DFT results

crystal; case; theory; remark; result
the gas-phase reaction Pd(MeCp)(allyl) → Pd(allyl) + MeCp; -; a collision-limit estimate on ωB97M(2)//PBE0-D3(BJ); not checked against measurements; "upper limit of log10 k∞ (k∞ in s⁻¹) at 200 °C -16.9; upper limit of log10 k∞ (k∞ in s⁻¹) at 300 °C -10.4; upper limit of log10 k∞ (k∞ in s⁻¹) at 400 °C -5.8"
gas-phase reaction Bi(SiMe3)Cl2 → BiCl2 + SiMe3; -; a collision-limit estimate on ωB97M(2)//PBE0-D3(BJ); not checked against measurements; "upper limit of log10 k∞ (k∞ in s⁻¹) at 200 °C -6.5; upper limit of log10 k∞ (k∞ in s⁻¹) at 300 °C -2.1; upper limit of log10 k∞ (k∞ in s⁻¹) at 400 °C 1.1"
gas-phase reaction HfF4(SMe2) → HfF4 + Me2S; -; a collision-limit estimate on ωB97M-V//PBE0-D3(BJ); not checked against measurements; "upper limit of log10 k∞ (k∞ in s⁻¹) at 200 °C 9.2; upper limit of log10 k∞ (k∞ in s⁻¹) at 300 °C 10.7; upper limit of log10 k∞ (k∞ in s⁻¹) at 400 °C 11.7"
gas-phase reaction ZrBr(NMe2)3 → Zr(NMe2)3 + Br; -; a collision-limit estimate on PBE0-D3(BJ); not checked against measurements; "upper limit of log10 k∞ (k∞ in s⁻¹) at 200 °C -33.5; upper limit of log10 k∞ (k∞ in s⁻¹) at 300 °C -24.7; upper limit of log10 k∞ (k∞ in s⁻¹) at 400 °C -18.5"
gas-phase reaction [SiF2]2 → 2 SiF2; -; a collision-limit estimate on PBE0-D3(BJ); "not checked against measurements; at the collision or kT/h limit"; "upper limit of log10 k∞ (k∞ in s⁻¹) at 200 °C 13.0; upper limit of log10 k∞ (k∞ in s⁻¹) at 300 °C 13.1"
gas-phase reaction Zn(SiCl3)Cl → ZnCl + SiCl3; -; a collision-limit estimate on PBE0-D3(BJ); not checked against measurements; "upper limit of log10 k∞ (k∞ in s⁻¹) at 200 °C -12.8; upper limit of log10 k∞ (k∞ in s⁻¹) at 300 °C -7.3; upper limit of log10 k∞ (k∞ in s⁻¹) at 400 °C -3.5"
the gas-phase reaction TiMe(OMe)3 → TiMe(OMe)2 + OMe; -; a collision-limit estimate on ωB97M(2)//PBE0-D3(BJ); not checked against measurements; "upper limit of log10 k∞ (k∞ in s⁻¹) at 200 °C -26.8; upper limit of log10 k∞ (k∞ in s⁻¹) at 300 °C -18.6; upper limit of log10 k∞ (k∞ in s⁻¹) at 400 °C -12.8"
gas-phase reaction TeCl(OMe) → TeCl + OMe; -; a collision-limit estimate on r2SCAN-D4//PBE0-D3(BJ); "not checked against measurements; spin-orbit coupling is treated only roughly"; "upper limit of log10 k∞ (k∞ in s⁻¹) at 200 °C -4.8; upper limit of log10 k∞ (k∞ in s⁻¹) at 300 °C -1.0; upper limit of log10 k∞ (k∞ in s⁻¹) at 400 °C 1.8"
gas-phase reaction NiCl2(NMe3) → NiCl2 + NMe3; -; a collision-limit estimate on ωB97M-V//PBE0-D3(BJ); "not checked against measurements; unsure, as CCSD(T) disagrees"; "upper limit of log10 k∞ (k∞ in s⁻¹) at 200 °C 2.3; upper limit of log10 k∞ (k∞ in s⁻¹) at 300 °C 4.9; upper limit of log10 k∞ (k∞ in s⁻¹) at 400 °C 6.7"
gas-phase reaction GaHEt2 → GaHEt + Et; -; a collision-limit estimate on r2SCAN-D4//PBE0-D3(BJ); not checked against measurements; "upper limit of log10 k∞ (k∞ in s⁻¹) at 200 °C -9.7; upper limit of log10 k∞ (k∞ in s⁻¹) at 300 °C -4.5; upper limit of log10 k∞ (k∞ in s⁻¹) at 400 °C -0.8"
gas-phase reaction WO(NEtMe)4 → WO(NEtMe)3 + NEtMe; -; a collision-limit estimate on PBE0-D3(BJ); not checked against measurements; "upper limit of log10 k∞ (k∞ in s⁻¹) at 200 °C -2.3; upper limit of log10 k∞ (k∞ in s⁻¹) at 300 °C 2.0; upper limit of log10 k∞ (k∞ in s⁻¹) at 400 °C 5.0"
gas-phase reaction Mg(OtBu)2 → Mg(OtBu) + OtBu; -; a collision-limit estimate on ωB97M(2)//PBE0-D3(BJ); not checked against measurements; "upper limit of log10 k∞ (k∞ in s⁻¹) at 200 °C -24.1; upper limit of log10 k∞ (k∞ in s⁻¹) at 300 °C -16.5; upper limit of log10 k∞ (k∞ in s⁻¹) at 400 °C -11.3"
gas-phase reaction Cd(NEtMe)2 → Cd(NEtMe) + NEtMe; -; a collision-limit estimate on ωB97M-V//PBE0-D3(BJ); "not checked against measurements; unsure, as CCSD(T) disagrees"; "upper limit of log10 k∞ (k∞ in s⁻¹) at 200 °C -5.2; upper limit of log10 k∞ (k∞ in s⁻¹) at 300 °C -0.7; upper limit of log10 k∞ (k∞ in s⁻¹) at 400 °C 2.5"
gas-phase reaction [Ba(OH)2]2 → 2 Ba(OH)2; -; a collision-limit estimate on ωB97M-V//PBE0-D3(BJ); not checked against measurements; "upper limit of log10 k∞ (k∞ in s⁻¹) at 200 °C -6.3; upper limit of log10 k∞ (k∞ in s⁻¹) at 300 °C -2.2; upper limit of log10 k∞ (k∞ in s⁻¹) at 400 °C 0.7"
gas-phase reaction InH2(SiH3) → InH(SiH3) + H; -; a collision-limit estimate on PBE0-D3(BJ); not checked against measurements; "upper limit of log10 k∞ (k∞ in s⁻¹) at 200 °C -15.1; upper limit of log10 k∞ (k∞ in s⁻¹) at 300 °C -9.7; upper limit of log10 k∞ (k∞ in s⁻¹) at 400 °C -5.9"
gas-phase reaction Zr(NMe2)3(NEtMe) → Zr(NMe2)2(NEtMe) + NMe2; -; a collision-limit estimate on CCSD(T)//PBE0-D3(BJ); not checked against measurements; "upper limit of log10 k∞ (k∞ in s⁻¹) at 200 °C -21.1; upper limit of log10 k∞ (k∞ in s⁻¹) at 300 °C -13.9; upper limit of log10 k∞ (k∞ in s⁻¹) at 400 °C -8.9"
gas-phase reaction Nb(NtBu)(NMe2)3 → Nb(NtBu)(NMe2)2 + NMe2; -; a collision-limit estimate on PBE0-D3(BJ); not checked against measurements; "upper limit of log10 k∞ (k∞ in s⁻¹) at 200 °C -16.4; upper limit of log10 k∞ (k∞ in s⁻¹) at 300 °C -10.0; upper limit of log10 k∞ (k∞ in s⁻¹) at 400 °C -5.4"
gas-phase reaction TaFCl4 → TaFCl3 + Cl; -; a collision-limit estimate on CCSD(T)//PBE0-D3(BJ); not checked against measurements; "upper limit of log10 k∞ (k∞ in s⁻¹) at 200 °C -22.8; upper limit of log10 k∞ (k∞ in s⁻¹) at 300 °C -15.7; upper limit of log10 k∞ (k∞ in s⁻¹) at 400 °C -10.8"
the gas-phase reaction WCl5Br → WCl5 + Br; -; a collision-limit estimate on ωB97M(2)//PBE0-D3(BJ); "not checked against measurements; spin-orbit coupling is treated only roughly"; "upper limit of log10 k∞ (k∞ in s⁻¹) at 200 °C 1.3; upper limit of log10 k∞ (k∞ in s⁻¹) at 300 °C 4.0; upper limit of log10 k∞ (k∞ in s⁻¹) at 400 °C 5.9"
the gas-phase reaction PbF4 → PbF3 + F; -; a collision-limit estimate on ωB97M-V//PBE0-D3(BJ); not checked against measurements; "upper limit of log10 k∞ (k∞ in s⁻¹) at 200 °C -15.6; upper limit of log10 k∞ (k∞ in s⁻¹) at 300 °C -9.8; upper limit of log10 k∞ (k∞ in s⁻¹) at 400 °C -5.7"
gas-phase reaction HfCl(NH2)3 → HfCl(NH2)2 + NH2; -; a collision-limit estimate on ωB97M-V//PBE0-D3(BJ); not checked against measurements; "upper limit of log10 k∞ (k∞ in s⁻¹) at 200 °C -30.8; upper limit of log10 k∞ (k∞ in s⁻¹) at 300 °C -22.3; upper limit of log10 k∞ (k∞ in s⁻¹) at 400 °C -16.3"
gas-phase reaction SiMe3(hmds) → SiMe3 + hmds; hmds: bis(trimethylsilyl)amido; a collision-limit estimate on r2SCAN-D4//PBE0-D3(BJ); not checked against measurements; "upper limit of log10 k∞ (k∞ in s⁻¹) at 200 °C -24.0; upper limit of log10 k∞ (k∞ in s⁻¹) at 300 °C -16.0; upper limit of log10 k∞ (k∞ in s⁻¹) at 400 °C -10.4"
gas-phase reaction BH2Et → BH2 + Et; -; a collision-limit estimate on CCSD(T)//PBE0-D3(BJ); not checked against measurements; "upper limit of log10 k∞ (k∞ in s⁻¹) at 200 °C -27.7; upper limit of log10 k∞ (k∞ in s⁻¹) at 300 °C -19.5; upper limit of log10 k∞ (k∞ in s⁻¹) at 400 °C -13.8"
the gas-phase reaction FeBr2 → FeBr + Br; -; a collision-limit estimate on ωB97M(2)//PBE0-D3(BJ); "not checked against measurements; a ground state's spin is unsure"; "upper limit of log10 k∞ (k∞ in s⁻¹) at 200 °C -27.3; upper limit of log10 k∞ (k∞ in s⁻¹) at 300 °C -19.6; upper limit of log10 k∞ (k∞ in s⁻¹) at 400 °C -14.3"